YNbN2 [P63/mmc], temperature: 300, mass of: N, mass: 28.0 | Boltzmann equation in r2SCAN, with N's mass set to 28 (remark: without scattering by electrons) | b-direction κ_ph at 300 K from the Peierls–Boltzmann equation at the r²SCAN level, with one element assigned a different atomic mass 39.07 W/(m·K) | κ_L along c at 300 K (r2SCAN BTE, mass of one atomic species changed) 33.16 W/(m·K)
Be2B2O5 (121) surface [Imm2] | r2SCAN (remark: may be polar) | surface energy γ 1.08 J m⁻²
Ta2Zn3Al14Ge [R-3m] | r2SCAN | mean atomic volume 15.8 Å^3/atom
SrLaNiNbO6 [P21/m] | a learned potential, harmonic, on a structure that the potential relaxed and DFT didn't | lowest Γ-point optical phonon frequency from a machine-learned potential (negative if imaginary) 99 cm^-1 | highest Γ-point phonon frequency without LO-TO splitting (machine-learning potential) 816 cm^-1 | lowest cell-doubling zone-boundary phonon frequency (MLIP, imaginary modes shown as negative) 45 cm^-1 | imaginary soft-mode frequency from an ML potential (most negative value, 0 if none) 0 cm^-1 | highest phonon wavenumber calculated with a machine-learning force field 819 cm^-1 | average vibrational frequency calculated with a machine-learned force field 322 cm^-1